Calculated properties

## BaMg₂Bi₂ (I4/mmm, tetragonal), neutral missing Mg atom, 45-atom supercell, referenced to the pure elements
PET-MAD-S 1.6 (machine-learned potential) results
formation enthalpy: 1.5 eV

## ZrFeCo₂ (C2/m, monoclinic), neutral Co-on-Fe antisite (site 1 of 2), 36-atom supercell, referenced to the pure elements
r²SCAN results
formation enthalpy: 0.1 eV

## MgHfRh₄Zn₂ (P4/mmm, tetragonal), neutral missing Hf atom, 32-atom supercell, referenced to the pure elements
r²SCAN results
remark: doubtful: it includes the strain energy of another functional's geometry
formation enthalpy: 5.2 eV

## CoNi₂AgAl₄ (P4/mmm, tetragonal), neutral Al-on-Co antisite, 32-atom supercell, referenced to the pure elements
MACE-MPA-0 (machine-learned potential) results
formation enthalpy: 2.4 eV

## ordered In₀.₂₅Al₀.₇₅N (Pm, monoclinic), neutral missing N atom (site 3 of 8), 32-atom supercell, referenced to the pure elements
HSE results
remark: doubtful: it includes the strain energy of another functional's geometry
formation enthalpy: 3.8 eV

## CoNi₃Ge₄ (Pm, monoclinic), neutral missing Co atom, 32-atom supercell, referenced to the pure elements
GGA-PBEsol results
formation enthalpy: 1.1 eV

## Li₉NS₃ (Pm3̄m, cubic), neutral missing Li atom (8-fold site), 52-atom supercell, referenced to the pure elements
HSE results
remark: doubtful: it includes the strain energy of another functional's geometry
formation enthalpy: 2.5 eV

## Y₂NiAl₈ (P4/mmm, tetragonal), neutral missing Al atom (site 2 of 3), 33-atom supercell, referenced to the pure elements
r²SCAN results
formation enthalpy: 1.6 eV

## Ac2O3 (P-3m1), neutral O interstitial, 30-atom cell, Ac-rich
MACE-MPA-0+D3(BJ) (machine-learned potential) results
formation enthalpy: 6.0 eV

## AgCu₂VSe₄ (P4̄2m, tetragonal), neutral Ag-on-vanadium antisite, 32-atom supercell, referenced to the pure elements
GGA-PBEsol results
remark: doubtful
formation enthalpy: 4.5 eV

## tungstenite (tungsten disulfide) (P6₃/mmc, hexagonal), neutral native S interstitial, W-rich environment, 24 atoms per supercell
PET-MAD-S 1.6 (machine-learned potential) results
remark: doubtful: it includes the strain energy of another functional's geometry
formation enthalpy: 4.2 eV

## Ca₃Y₃AgS₈ (R3̄m, rhombohedral), neutral native Ag interstitial, 30-atom supercell, referenced to the pure elements
PET-MAD-S 1.6 (machine-learned potential) results
formation enthalpy: -0.1 eV

## Hf₄GaAlN₂ (P6̄m2, hexagonal), neutral missing Al atom, 32-atom supercell, referenced to the pure elements
r2SCAN-L results
remark: doubtful: it includes the strain energy of another functional's geometry
formation enthalpy: 3.0 eV

## TaV₂Fe₃ (P4/mmm, tetragonal), neutral missing vanadium atom, 24-atom supercell, referenced to the pure elements
HSE results
remark: doubtful: it includes the strain energy of another functional's geometry
formation enthalpy: 3.8 eV

## ordered HfS₀.₅Se₁.₅, neutral missing Se atom (site 2 of 3) in a sheet, 36-atom supercell, referenced to the pure elements
r²SCAN results
remark: doubtful
formation enthalpy: 3.7 eV

## Ta₃Mo (Immm, orthorhombic), neutral missing Ta atom (site 1 of 2), Ta-rich environment, 36 atoms per supercell
GGA-PBEsol results
remark: doubtful
formation enthalpy: 4.4 eV